- HF adsorbed on amorphous Si₃N₄ with 4.3 F and 4.3 NH per nm², undissociated, 0.86 molecules/nm²: RPBE-D3//r2SCAN+rVV10 (remark: not checked against measurements; one small patch, and a learned potential made the glass; the surface is metastable, as it has a lower form) E_ads (negative for stable adsorption) -0.52 eV
- *CH₃N → *CH₂N + *H on Mo₅Si₃(110) (Si-terminated): optB88-vdW//rev-vdW-DF2 (remark: the same calculation in rev-vdW-DF2 missed its lab check) E_TS − E_IS, with the adsorbed reactant as initial state 1.14 eV
- gaseous SnCl4(py), name: tetrachloro(pyridine)tin: binary-encounter-Bethe (BEB) theory on Hartree-Fock orbitals with an ωB97M-V threshold (remark: not checked against measurements) total ionization cross section at an incident electron energy of 100 eV 25.4 Å², total ionization cross section at an incident electron energy of 200 eV 20.0 Å², total ionization cross section at an incident electron energy of 500 eV 11.6 Å², total ionization cross section at an incident electron energy of 1000 eV 7.00 Å²
- amorphous In-Zn oxide (In:Zn = 5:1), O atom (bonded to 3 In; 3.41 Å from the defect) at an O vacancy holding one H (charge +1; as H on metal; the missing O was bonded to 3 In; nearest metals In at 2.1 Å, In at 2.3 Å, In at 2.5 Å, In at 3.1 Å and In at 3.2 Å): r²SCAN (remark: not checked against measurements; a learned potential made the glass; without the cell's charged background, about 0.2 eV higher per unit of positive charge; with the core hole its sign may differ) initial-state O 1s core-level binding energy shift relative to the O average in the defect-free film -0.16 eV, initial-state oxygen 1s core-electron binding energy minus that of the same atom without the defect 0.08 eV
- ring fragment cyclo[C(C(C)(CH₃))CHCHC(CO)CHCH] adsorbed on the Ru(10-11) facet: r2SCAN+rVV10//rev-vdW-DF2 (remark: the same calculation in rev-vdW-DF2 missed its lab check) formation energy relative to CH₄(g), H₂O(g) and H₂(g) 8.56 eV
- reaction GeCl₃Br(g) + e⁻ → GeCl₃⁺(g) + Br(g) + 2e⁻: CCSD(T)//ωB97X-D3(BJ) (remark: not checked against measurements) reaction threshold energy from thermochemistry at 0 K 11.66 eV
- gaseous RuFCl⁻, quartet, anion of: chlorofluororuthenium: ωB97X-D3(BJ) harmonic wave number ν̃ of vibration 1 of 4 in order of increasing energy 104 cm⁻¹, harmonic wave number ν̃ of vibration 2 of 4 in order of increasing energy 105 cm⁻¹, harmonic wave number ν̃ of vibration 3 of 4 in order of increasing energy 320 cm⁻¹, harmonic wave number ν̃ of vibration 4 of 4 in order of increasing energy 503 cm⁻¹
- TiN (100), bare, tricarbonyl(trimethylenemethane)ruthenium adsorbed on a full inhibitor layer of hexanethiol (bound by HexSH → C6H13S* + ½ H2; 5.6 per nm²), surface cell area 1.78 nm²: optB88-vdW//r2SCAN+rVV10 (remark: not checked against measurements; its electronic state is in doubt) molecular adsorption energy, E(surface + molecule) − E(surface) − E(molecule) -0.41 eV
- organosilicate glass (SiCOH) with two methyl groups to three Si (modelled as Si27C18O45H54), reaction Si-O + H2 → Si-H + H-O of one molecule with one Si-O bond, at one 1.61 Å bond picked as typical, with the attacked Si bonded to 4 O, and the leaving O to 2 Si at an angle of 145° to the bond: transition-state theory on r2SCAN+rVV10 (remark: not checked against measurements; the glass is a bond-switching model; no tunnelling or back reaction) log10 prefactor (s⁻¹, incl. ZPE term, 25 °C) 8.9, lg k at 400 °C (rate constant k in s⁻¹, reactant molecule already beside the bond) -11.7, base-10 logarithm of the per-bond reaction rate in s⁻¹ under equilibrium with the gas phase (p = 1 bar, T = 400 °C) -14.1, log10 prefactor (s⁻¹, incl. ZPE term, 400 °C) 9.0, lg k at 900 °C (rate constant k in s⁻¹, reactant molecule already beside the bond) -3.0, base-10 logarithm of the per-bond reaction rate in s⁻¹ under equilibrium with the gas phase (p = 1 bar, T = 900 °C) -5.3
- bare Si(100), with buckled dimers (p(2×2)), BCl3 adsorbed, 1.18 nm² cell: r2SCAN+rVV10 shortest distance from the molecule's B to the surface's Si 2.09 Å, maximum relative elongation of the molecule's B–Cl bonds on adsorption 8 %
- bare cubic TaN(100), distorted, C atom (in C4F6; bonded to 2 F and 2 C; one of 2 alike) of reacted octafluorocyclobutane (split into C4F6 (on Ta) and 2 × F (on Ta)), coverage 0.65 per nm²: r2SCAN+rVV10 (remark: the thin slab distorts; the surface is metastable, as it has a lower form; other products may be lower) shortest C–F bond 1.34 Å, longest C–F bond 1.39 Å, shortest C–C bond 1.49 Å, C-C bond length (max) 1.57 Å, height relative to the topmost heavy atom of the surface before adsorption 2.9 Å
- the reaction CH3CH* → CH3C* + H* on Ru/Si-terminated CsCl-type RuSi(110): rev-vdW-DF2 breaking C-H bond distance at the TS 1.55 Å, imaginary frequency of the transition state (magnitude, rigid slab) 689 cm⁻¹, net Bader charge on the adsorbate in the activated complex -0.94 e, E_ZPE(TS) − E_ZPE(IS) -0.10 eV
- gas-phase reaction RuF6 + H2 → RuHF5 + HF: ωB97M(2)//PBE0-D3(BJ) (remark: not checked against measurements; a species has a lower, rearranged form) enthalpy change of the reaction at 298 K -26.1 kJ/mol
- the gas-phase dissociative ionization e⁻ + AlBr2 → AlBr⁺ + Br + 2 e⁻: ωB97M-V//ωB97X-D3(BJ) (remark: not checked against measurements) reaction threshold energy from thermochemistry at 0 K 11.23 eV
- Co at the Σ11 [1-10] symmetric tilt grain boundary with (113) boundary plane in fcc Ir, substituted for Ir, areal solute concentration 2.72 atoms/nm²: r²SCAN smallest distance between an cobalt atom and any iridium atom 2.52 Å, Bader charge of the Co solute 0.59 e, GB expansion along the plane normal, referenced to the clean GB -0.05 Å, local magnetic moment on the Co solute 1.94 Bohr magnetons
- tetragonal barium metatitanate (space group P4mm), tetragonal perovskite structure, in tension along [100], other stresses relaxed: r²SCAN (remark: in r2SCAN the structure is unstable, or nearly so, even before it's strained) E_strain at tensile strain ε = 15% 136.3 meV per atom, E_strain at tensile strain ε = 17.5% 173.6 meV per atom, E_strain at tensile strain ε = 20% 212.2 meV per atom, E_strain at tensile strain ε = 22.5% 251.6 meV per atom, E_strain at tensile strain ε = 25% 291.3 meV per atom, E_strain at tensile strain ε = 27.5% 330.8 meV per atom
- SiO₂(101) (α-cristobalite, 4.9 single silanols/nm²), band of the O-H stretch of hydrogen-bonded OH bonded to Si (the higher in wavenumber of 2 such; one mode per cell) at the reacting site after the step O-H* + HfCp(NMe2)3 → O-Hf(C5H5)(NMe2)2* + HNMe2, 1.6 nm² surface cell: r2SCAN+rVV10 (remark: such values missed their lab check in r2SCAN+rVV10; the product may have lower forms; rough for a hydrogen-bonded group) anharmonic vibrational frequency in the Morse approximation 3316 cm⁻¹
- neutral Ni atom interacting with a neutral Os atom in vacuum, lowest electronic state found, relative to the separated-atom limit: scalar-relativistic CCSD(T) (remark: not checked against measurements; lacks spin-orbit coupling, which matters here; less sure, as one determinant describes the pair poorly) V(r = 1.6 Å) 5.557 eV, V(r = 1.8 Å) 0.400 eV, V(r = 2 Å) -1.380 eV
- bare Si(001)-2×1 surface with one Sb atom occupying the closest equivalent top-layer position that has no bond to the site, reaction SiH2Cl2(g) → SiHCl2* + H* (dissociative adsorption) at the two atoms of one dimer (bare Si and bare Si), 2.36 nm² supercell: transition-state theory on r2SCAN+rVV10 (remark: this method missed its lab check on barriers) log10 of the rate coefficient in s⁻¹ for crossing the barrier out of the adsorbed state at 800 °C 11.2, log10 of the rate coefficient in s⁻¹ for crossing the barrier out of the adsorbed state at 1000 °C 11.3
- single Sn atom on free-standing ML 1H-MoS₂ with one empty S column, at the site where it adsorbs: r2SCAN+rVV10 (remark: this method missed its lab check) distance from the sheet's mid-plane 2.41 Å
- CH₃CHCH₃(a) → CH₃CCH₃(a) + H(a) on the W(110) facet: harmonic transition-state theory on r2SCAN+rVV10//rev-vdW-DF2 (remark: the same calculation in rev-vdW-DF2 missed its lab check on barriers) log10 of the forward rate coefficient in s⁻¹ at 200 °C 11.0, log10 of the forward rate coefficient in s⁻¹ at 300 °C 11.3, log10 of the forward rate coefficient in s⁻¹ at 400 °C 11.6, log10 of the reverse rate coefficient in s⁻¹ per surface site at 300 °C, for unit coverages of the reacting species 4.3
- MgO (space group Fm-3m), Zr on Mg's site: HSE06 ZPL (h⁺ capture at q = +1) 4.89 eV, Franck–Condon shift for hole capture at charge +1 1.24 eV, average vibrational quantum for hole capture by a center of charge +1 81 meV, lower limit of the Huang-Rhys parameter for hole capture at q = +1 15.2, classical nonradiative hole-trapping barrier (defect charge +1 before capture) 2.69 eV, luminescence peak if a centre of charge +1 captures a hole radiatively 3.65 eV
- GaN in the flat-layer P6_3/mmc-type hexagonal structure (planarity imposed), 8.33% of cation sites occupied by Y, ε_xx = ε_yy = +2% referred to the wurtzite phase's (0001) plane, one SQS realization, Ga₄₄Y₄N₄₈: LDA (remark: not checked against measurements) ΔE vs. wurtzite film 411.0 meV per formula unit
- monoclinic ordered Hf₀.₅Zr₀.₅O₂ (space group Pc), Si_Hf–F_O, polar orthorhombic phase, Hf and Zr in alternate (001) planes, charge +1, on the O site with 2 Hf at 2.04 to 2.13 Å and 1 Zr at 2.17 Å, atom: Hf with 1 F at 2.07 Å and 6 O at 2.10 to 2.22 Å, 2.1 Å from the defect: HSE06 ΔSCF on r2SCAN geometries (remark: such values missed their lab check, which had only other elements; the frozen core may make Hf's shifts 10 to 20% too large) Hf 4f core-electron binding energy shift (ΔCEBE) relative to the pristine lattice 0.39 eV